According to scalar-relativistic r2SCAN, the neon–potassium neutral-atom pair in isolation (spin treatment: unrestricted, state: lowest found) has a twice the total spin projection (2S_z) at 1.6 Å of 1, a twice the total spin projection (2S_z) at 1.8 Å of 1, a twice the total spin projection (2S_z) at 2 Å of 1, a twice the total spin projection (2S_z) at 2.2 Å of 1, a twice the total spin projection (2S_z) at 2.4 Å of 1 and a twice the total spin projection (2S_z) at 2.6 Å of 1.
According to scalar-relativistic MP2, an isolated pair of neutral He and Sc atoms (lowest electronic state found, spin-unrestricted) (remark: unlike r2SCAN's) has a twice the total spin projection (2S_z) at 0.7 Å of 1.
At the scalar-relativistic r2SCAN level, an isolated pair of neutral I and Cs atoms (lowest electronic state found, spin-unrestricted) shows a twice the total spin projection (2S_z) at 2.8 Å of 0.00.
According to scalar-relativistic r2SCAN, the sulfur–barium neutral-atom pair in isolation (spin treatment: unrestricted, state: lowest found) has a twice the total spin projection (2S_z) at 0.25 Å of 4, a twice the total spin projection (2S_z) at 0.35 Å of 0.00, a twice the total spin projection (2S_z) at 0.4 Å of 0.00, a twice the total spin projection (2S_z) at 0.45 Å of 0.00, a twice the total spin projection (2S_z) at 0.5 Å of 2 and a twice the total spin projection (2S_z) at 0.6 Å of 2.
At the scalar-relativistic CCSD(T) level, an isolated pair of neutral Ca and Ge atoms (lowest electronic state found, spin-unrestricted) (remark: unlike r2SCAN's) shows a twice the total spin projection (2S_z) at 0.5 Å of 2 and a twice the total spin projection (2S_z) at 0.9 Å of 0.00.
According to scalar-relativistic CCSD(T), the scandium–molybdenum neutral-atom pair in isolation (spin treatment: unrestricted, state: lowest found) (remark: unlike r2SCAN's) has a twice the total spin projection (2S_z) at 0.4 Å of 3.
According to scalar-relativistic Hartree-Fock, the thallium–lead neutral-atom pair in isolation (spin treatment: unrestricted, state: lowest found) (remark: unlike r2SCAN's) has a twice the total spin projection (2S_z) at 2 Å of 3.
According to scalar-relativistic Hartree-Fock, the silicon–indium neutral-atom pair in isolation (spin treatment: unrestricted, state: lowest found) (remark: unlike r2SCAN's) has a twice the total spin projection (2S_z) at 0.3 Å of 1 and a twice the total spin projection (2S_z) at 1.8 Å of 3.
At the scalar-relativistic Hartree-Fock level, an isolated pair of neutral He and Os atoms (lowest electronic state found, spin-unrestricted) (remark: unlike r2SCAN's) shows a twice the total spin projection (2S_z) at 0.8 Å of 2, a twice the total spin projection (2S_z) at 0.9 Å of 2, a twice the total spin projection (2S_z) at 1 Å of 2, a twice the total spin projection (2S_z) at 1.1 Å of 2, a twice the total spin projection (2S_z) at 1.2 Å of 2 and a twice the total spin projection (2S_z) at 1.6 Å of 4.
According to scalar-relativistic r2SCAN, an isolated pair of neutral Ge and I atoms (lowest electronic state found, spin-unrestricted) has a twice the total spin projection (2S_z) at 1.3 Å of 1, a twice the total spin projection (2S_z) at 1.4 Å of 1, a twice the total spin projection (2S_z) at 1.5 Å of 1, a twice the total spin projection (2S_z) at 1.6 Å of 1, a twice the total spin projection (2S_z) at 1.8 Å of 1 and a twice the total spin projection (2S_z) at 2 Å of 1.
At the scalar-relativistic r2SCAN level, an isolated pair of neutral C and Ga atoms (lowest electronic state found, spin-unrestricted) shows a twice the total spin projection (2S_z) at 1.5 Å of 3 and a twice the total spin projection (2S_z) at 1.6 Å of 3.
According to scalar-relativistic Hartree-Fock, the potassium–tin neutral-atom pair in isolation (spin treatment: unrestricted, state: lowest found) (remark: unlike r2SCAN's) has a twice the total spin projection (2S_z) at 0.45 Å of 3, a twice the total spin projection (2S_z) at 0.9 Å of 1 and a twice the total spin projection (2S_z) at 2 Å of 3.